First-principles data

HSE06 run on CoGa4Al (space group I4/mcm), neutral Al antisite on the Ga site, supercell size: 24 atoms, reference: pure elements (remark: doubtful: it includes the strain energy of another functional's geometry) finished: ΔE_f = -0.17 eV
HSE06 run on Ti3VGe4Si4 (space group C2), neutral Si antisite on the Ge site (next to 3 Ge, 2 Si, 2 Ti and 3 V), supercell size: 36 atoms, reference: pure elements (remark: doubtful: it includes the strain energy of another functional's geometry) finished: ΔE_f = -0.26 eV
r2SCAN run on copper(III) fluoride, neutral F vacancy in a sheet, 32-atom supercell, F-rich conditions (remark: doubtful: two programs disagree under PBEsol) finished: ΔE_f = 2.00 eV
r2SCAN run on Rb2LiTiCl6 (space group P-3m1), neutral Rb vacancy, supercell size: 30 atoms, reference: pure elements finished: ΔE_f = 3.42 eV